{"formula": "monoclinic AlGa₃P₂As₂", "sg": "Cm", "case": "at 3 GPa", "xc": "r²SCAN", "d_max from Al to its first coordination shell [Å]": 2.424, "(V − V0)/V0 [%]": -3.367}